[HSE06] Ti5Pd3 (P4/mmm), (110) facet, 6.1 Å film (remark: doubtful: it includes the strain energy of another functional's geometry): surface energy = 2.0 J/m2